Computed values

| crystal | symmetry | case | theory | remark | result |
|---|---|---|---|---|---|
| gas-phase reaction AlMe2(OPh) → AlMe2 + OPh | - | - | ωB97M(2)//PBE0-D3(BJ) | not checked against measurements | BDE at 298 K 431.3 kJ mol⁻¹ |
| the reaction AlH3Cl* → AlH2Cl* + H* on Al/Ni-terminated NiAl(110) | - | - | rev-vdW-DF2 | this method missed its lab check | activation barrier relative to the adsorbed reactant 0.05 eV |
| hcp ruthenium (11-20) surface with 16.3 oxygen atoms per square nanometer, deposited at random sites and annealed | - | averaged over 2 independent structures, in-plane cell area 80 Å² | LAK + Boltzmann transport | the same calculation in r2SCAN missed its lab check | diffusivity of surface scattering, 1 - p (0 if perfectly specular) 0.787; surface-scattering contribution to the resistivity–thickness product per surface, thick-film limit, averaged over current directions 6.04 μΩ cm nm; excess resistivity × film thickness per surface, thick-film limit, for current flow along [0001] 3.51 μΩ cm nm; excess resistivity × film thickness per surface, thick-film limit, for current flow along [1-100] 8.57 μΩ cm nm |
| 4H-SiC(0001), with one H on each top Si atom, after replacing 3.1 H per nm² by F | - | reaction H(surface) + HF(g) → F(surface) + H2(g), cell area 0.98 nm² | r²SCAN+rVV10 | this method missed its lab check on metals; on the hexagonally stacked one of this polytype's two terraces | mean reaction energy between zero coverage and this coverage -1.40 eV; average reaction energy from 1.0 per nm² to this coverage -1.39 eV |
| diamond cubic elemental silicon | - | arsenic–carbon defect pair (As<sub>Si</sub>–C<sub>Si</sub>), N↑ − N↓ equivalent to 0 μB at q = +1 and 1 μB at q = 0 | DD-r²SCAN | the pair isn't bound at some charges; from an extrapolated curve; such values missed their lab check | Franck–Condon relaxation energy in charge state 0 after a vertical transition from charge state +1 0.54 eV; Huang–Rhys factor in charge state 0, starting from the geometry of charge state +1 26 |
| anatase (titanium(IV) oxide) | - | interstitial boron atom (B<sub>i</sub>), each chemical potential set to the energy per atom of the pure element | rev-vdW-DF2 with HSE06 band edges | a lower state may be missing; not checked against measurements | formation energy ΔE<sub>f</sub> with the Fermi level at the center of the bandgap -4.64 eV; energetically most favorable charge state, Fermi level halfway between VBM and CBM 3 e |
| the aqueous cleavage of the In-N bond of [In(OH)3-NH2]⁻ (a cluster model of InN in an alkali) by HCl | - | 3 further explicit waters, etchant at 1 mol/L, its parts already together, a path on which the metal first binds the new group | ωB97M-V/C-PCM//B3LYP-D4 | this method missed its lab check; the change with temperature is unreliable; the metal has fewer neighbors than in many solids, so may react far more easily than its film; the metal may hold too few waters; ωB97M-V's barriers on metals are below measured ones | base-10 logarithm of the per-bond Eyring rate in s⁻¹ at 80 °C and a pre-associated etchant concentration of 1 mol L⁻¹ 7.2 |
| amorphous SiO2 with 4.1 OH per nm² | - | surface O atom (bonded to Si, and to W of the adsorbate; 0.4 Å below the adsorbate-free surface's top heavy atom; one of 2 alike) beside the adsorbed product of the step O-H* + O-WF5* → (O)2WF4* + HF (earlier: WF6 binds at O-H and loses F as HF), coverage 0.69 per nm² | HSE06 ΔSCF on r²SCAN+rVV10 geometries | its lab check passed, but had no case like this; one small patch, and a learned potential made the glass; the surface is metastable, as it has a lower form; the product may have lower forms | E<sub>B</sub>(O 1s) (adsorbate-free surface E<sub>vac</sub> = 0, calibrated to one experimental line) 538.22 eV; O 1s binding energy shift relative to the substrate peak 0.05 eV |
| reaction Mo(PhEt)2(g) + 32 N2O(g) → Mo(s) + 16 CO2(g) + 10 H2(g) + 32 N2(g) | - | PhEt: ethylbenzene | RPBE//rev-vdW-DF2 | this method missed its lab check, putting depositions too far uphill | reaction energy (electronic) -74.68 eV; reaction free energy at 200 °C with each gas at 1 bar -94.69 eV; reaction free energy at 300 °C with each gas at 1 bar -98.19 eV; reaction free energy at 400 °C with each gas at 1 bar -101.78 eV |
| gas-phase dissociation GaMe2(CH2tBu)⁺ → GaMe(CH2tBu)⁺ + CH3 | - | - | ωB97M-V//ωB97X-D3(BJ) | not checked against measurements | energy change on dissociation at 0 K 0.78 eV |
| atomic Br adsorbed on Si/Ti-terminated C54-TiSi2(131) (axes a < b < c) | - | - | rev-vdW-DF2 | this method missed its lab check on binding energies | ΔG<sub>ads</sub> (harmonic approximation, 200 °C, 10 Pa) -2.80 eV; ΔG<sub>ads</sub> (harmonic approximation, 300 °C, 10 Pa) -2.60 eV; ΔG<sub>ads</sub> (harmonic approximation, 400 °C, 10 Pa) -2.40 eV |
| bare GaN(10-10) | - | S atom (in C2H5S; bonded to C, and to Ga of the surface) of reacted EtSH (split into C2H5S (on Ga) and H (on N)), coverage 1.01 per nm² | HSE06 ΔSCF on r²SCAN+rVV10 geometries | its lab check passed, but had no case like this; other products may be lower | E<sub>B</sub>(S 2p3/2) (adsorbate-free surface E<sub>vac</sub> = 0, calibrated to one experimental line) 166.47 eV |
| N occupying one O lattice site in an orthorhombic-phase Hf<sub>0.5</sub>Zr<sub>0.5</sub>O<sub>2</sub> stack with W(001) contacts on both sides | - | d = 1.9 Å from the electrode's outermost plane, interface 1, 2 Hf + 1 W coordination, 7.5×10¹³ cm^-2 | r²SCAN | one site in one model; only its sign was checked against measurements | ΔΦ<sub>B</sub>,n (> 0 when the effective work function increases) 0.07 eV |
| amorphous Si<sub>3</sub>N<sub>4</sub> with 4.3 NH<sub>2</sub> and 4.3 NH per 100 Å² of surface | - | bis(cyclopentadienyl)dimethylhafnium adsorbed on a full inhibitor layer of butanal (bound by butanal → C4H8O*; 0.9 per nm²), in-plane cell area 1.16 nm², pressure of the gas 10 Pa | transition-state theory on optB88-vdW//r²SCAN+rVV10 | not checked against measurements; one patch of a glass that a learned potential made; the slab has a lower form; with estimated vibrations | log10 of the fractional coverage of physisorbed or chemisorbed intact molecules in equilibrium with the gas at 250 °C, not counting reactions -4.2 |
| gas-phase dissociative electron attachment e⁻ + Ga(O)Me → GaO⁻ + CH3 | - | - | PBE0-D3(BJ)//ωB97X-D3(BJ) | not checked against measurements | E<sub>th</sub> (thermochemical, 0 K) 0.44 eV |
| InGaZnO<sub>4</sub> in the amorphous phase | - | O atom (of those within 4 Å) whose 1s level changes most at an O vacancy (charge 0) | r²SCAN with half a core hole | such values missed their lab check; a learned potential made the glass; some sites may ionize in a larger cell; some sites include a lasting rearrangement of the glass | mean O K-edge XAS centroid shift over 64 sites, relative to the same atom in the defect-free structure -0.14 eV; shift of the intensity-weighted mean energy of the oxygen K-edge absorption from the same atom's defect-free value, minimum over 64 sites -0.63 eV; shift in the center of gravity of the O K-edge absorption spectrum relative to the same atom in the defect-free structure, highest value among 64 sites 0.49 eV; standard deviation (1σ) of the O K-edge absorption centroid shift over 64 sites 0.23 eV; shift of the intensity-weighted mean energy of the oxygen K-edge absorption from the same atom's defect-free value, averaged across the 3 sites where the absorber is bound to 2 Ga and 1 Zn -0.19 eV; shift of the intensity-weighted mean energy of the oxygen K-edge absorption from the same atom's defect-free value, averaged across the 6 sites where the absorber is bound to 1 Ga and 2 Zn 0.06 eV |
| amorphous HfO2 with 6.7 OH per nm² | - | reaction [I]* + HfCp(NMe2)3 → NMe2* + [I]Hf(C5H5)(NMe2)2 (HfCp(NMe2)3 = (cyclopentadienyl)tris(dimethylamido)hafnium) at a full inhibitor layer of iodoethane (bound by EtI → C2H5* + I*; 1.7 per nm²), 1.19 nm² cell, gas at 10 Pa | transition-state theory on r²SCAN+rVV10 | not checked against measurements; from a constrained structure, not a true saddle; one patch of a glass that a learned potential made; other bonds change too; with estimated vibrations | common logarithm of the net per-site reaction rate in s⁻¹ at 150 °C, competition from other reactions ignored -9.7; common logarithm of the net per-site reaction rate in s⁻¹ at 250 °C, competition from other reactions ignored -9.2; common logarithm of the net per-site reaction rate in s⁻¹ at 350 °C, competition from other reactions ignored -8.9 |
| two-atom system of uncharged N and Tl in free space | - | most stable electronic state found within the spin-unrestricted approach | scalar-relativistic Hartree-Fock | unlike r2SCAN's | number of unpaired electrons (n<sub>α</sub> − n<sub>β</sub>) at r = 1.5 Å 2; number of unpaired electrons (n<sub>α</sub> − n<sub>β</sub>) at r = 1.6 Å 2 |
| Ti substituting for Ni at the coincidence interface of NiAl(110) with O-terminated α-quartz SiO2(0001) | - | substituting on the most compressed Ni site, one solute atom per 1.74 nm², matched at 15:8 surface cells, rotated by 30°, SiO2 strained by 2.9% and 0.8% | r²SCAN | not checked against measurements; an idealized interface, with no sites tried inside the SiO2; the partner has distorted | energy change on moving the solute from a substitutional site in bulk NiAl to the segregation site -1.26 eV |
| the gas-phase dissociation Mo(NtBu)2(OH)2 → Mo(NtBu)(OH)2 + NtBu | - | - | ωB97M-V//ωB97X-D3(BJ) | not checked against measurements; a ground state's spin is unsure | BDE at 0 K 4.37 eV |
| amorphous In-Zn oxide (In:Zn = 1:3) | - | Zn atom (neighbours O at 1.93, 1.95 and 2.07 Å; H at 1.77 Å; nearest metal Zn at 2.96 Å; 1.77 Å from the defect) at an O vacancy holding one H (charge +1; as H on metal; the missing O was bonded to 3 In and 1 Zn; nearest metals Zn at 2.0 Å, In at 2.1 Å, In at 2.2 Å, In at 2.7 Å and Zn at 2.8 Å) | r²SCAN | such values missed their lab check; a learned potential made the glass | ⁶⁷Zn quadrupolar coupling constant C_Q 24.4 MHz; EFG asymmetry parameter η 0.66 |
| dissociative electron attachment to gas-phase ZrFCl<sub>3</sub> yielding F⁻ and ZrCl<sub>3</sub> | - | - | PBE0-D3(BJ)//ωB97X-D3(BJ) | not checked against measurements | E<sub>th</sub> (thermochemical, 0 K) 3.15 eV |
| InAs | F-43m | perfect screw dislocation, Burgers vector 1/2⟨110⟩, line along ⟨110⟩, core structure: glide set, reconstructed with a double period, dipole array with cores 21 Å apart | LAK on r²SCAN geometries | the same calculation in r2SCAN missed its lab check; the lowest core is split in two, so its energy depends on the cell | core energy relative to the lowest-energy core structure in r2SCAN 0.009 eV/Å |
| an N vacancy near the interface of SiO2 on the polar faces of GaN | - | 3.9 Å into the GaN from interface 1, the Ga face, (0001), of GaN against SiO2, at a site bonded to 4 Ga | HSE06 | one site in one model | net spin moment, q = +3 0.00 Bohr magnetons; minimum Ga–Ga distance across the vacancy (q = +3) 3.89 Å |